{"compound": "La₂PdZnAs₂O₂", "space_group": "P4̄m2", "method": "r2SCAN", "enthalpy of formation [eV atom⁻¹]": -2.03}
{"compound": "Li4ZnN2", "space_group": "R-3m", "method": "SevenNet-0 (machine-learned potential)", "enthalpy of formation [eV atom⁻¹]": -0.42}
{"compound": "ordered Al₀.₂₅In₀.₇₅Se", "space_group": "Pm3̄m", "method": "HSE06", "enthalpy of formation [eV atom⁻¹]": -0.43}
{"compound": "BeCu2GeS4", "space_group": "I-42m", "method": "r2SCAN", "enthalpy of formation [eV atom⁻¹]": -0.61}
{"compound": "HfTaPd10", "space_group": "C2/m", "method": "r2SCAN", "enthalpy of formation [eV atom⁻¹]": -0.53}
{"compound": "Ti₄NiCu", "space_group": "P4/mmm", "method": "LDA", "remark": "doubtful: it includes the strain energy of another functional's geometry", "enthalpy of formation [eV atom⁻¹]": -0.21}
{"compound": "La3Zn2", "space_group": "Immm", "method": "r2SCAN", "enthalpy of formation [eV atom⁻¹]": -0.21}
{"compound": "LaAuCdSb₂", "space_group": "P3m1", "method": "r2SCAN", "enthalpy of formation [eV atom⁻¹]": -0.72}
{"compound": "ilmenite-type MgGeO₃", "space_group": "R3̄", "experiment": "MgGeO3 (phase not stated): formation enthalpy = -1208.3 kJ/mol (298 K)", "method": "PBEsol", "enthalpy of formation [eV atom⁻¹]": -2.22}
{"compound": "NbWSiC₃", "space_group": "P3m1", "method": "PET-MAD-S 1.6 (machine-learned potential)", "enthalpy of formation [eV atom⁻¹]": 0.15}
{"compound": "BeZn₃SeTe₃", "space_group": "Cm", "method": "vdW-DF3-opt1", "enthalpy of formation [eV atom⁻¹]": -0.43}
{"compound": "V₂Ni", "space_group": "Fmmm", "method": "PBEsol", "enthalpy of formation [eV atom⁻¹]": -0.15}
{"compound": "SrCd₂O₃", "space_group": "Immm", "method": "MACE-MPA-0 (machine-learned potential)", "enthalpy of formation [eV atom⁻¹]": -1.67}
{"compound": "AgIn₂PS₂", "space_group": "I4̄m2", "method": "LDA", "enthalpy of formation [eV atom⁻¹]": -0.42}
{"compound": "FeCoSi₂", "space_group": "P4/mmm", "method": "SCAN", "remark": "doubtful: it includes the strain energy of another functional's geometry", "enthalpy of formation [eV atom⁻¹]": -0.43}
{"compound": "MgNb₂O₅", "space_group": "Cmcm", "method": "optB88-vdW", "remark": "doubtful: it includes the strain energy of another functional's geometry", "enthalpy of formation [eV atom⁻¹]": -2.73}